Computed values

Compound & System & Method & Distance of the gold atom from its nominal lattice position [Å] \\
\hline
GaN & Au-on-Ga substitution (Au_Ga), charge state +1, 3 unpaired electrons & DFT (r2SCAN) & 0.01 \\